Computed values

the surface reaction SiH3SiH2_ads → SiH3_ads + SiH2_ads at the Si/Ti-terminated (0001) surface of Ti5Si3 was studied in RPBE//rev-vdW-DF2 (remark: not checked against measurements; the program warned about an electronic state), where its reaction energy with each species adsorbed separately equals -0.76 eV.
The reaction Si-H + H2S → Si-SH + H2 of one molecule with one Si-H bond in a-SiC:H (42 at.% H, Si40C44H60) (one typical 1.49 Å Si–H bond, bonded neighbours: 2 H and 2 C for the target Si, 1 Si for the outgoing H) was studied in rev-vdW-DF2 on r2SCAN+rVV10 geometries (remark: the same calculation in r2SCAN+rVV10 missed its lab check on reaction energies; the glass is a bond-switching model), where its E_products − E_reactants (free molecule and empty glass as reactants, byproduct removed to the gas phase) equals 0.17 eV.
Within RPBE//rev-vdW-DF2, the decomposition of surface-bound CF3C(O)2CC(CF3)O to surface-bound CF3C(O)CC(CF3)O and oxygen adatom on Ir(100) (remark: not checked against measurements) is found to have a reaction energy with each species adsorbed separately of -0.59 eV.
The reaction Al-O + HF → Al-F + H-O of one molecule with one Al-O bond in vitreous LaAlO3 (single site picked for low TS energy, d(Al–O) = 1.76 Å, attacked Al coordination 4 O, leaving O coordination 1 Al + 3 La, angles to the bond at that O = 84°, 123°, 131°) was studied in PBE0-D3(BJ) on r2SCAN+rVV10 geometries (remark: the same calculation in r2SCAN+rVV10 missed its lab check on reaction energies; a learned potential made the glass; other bonds change too; the search is unsure in glasses with a metal; the molecule falls apart with no barrier; the attacked bond doesn't fully break), where its ΔE_rxn (vs. free molecule + empty glass, negative = favourable) equals -1.86 eV.